First-principles data

At the r2SCAN level, Sn3Ga2Sr [Pnma, orthorhombic] shows a formation energy of -0.35 eV/atom.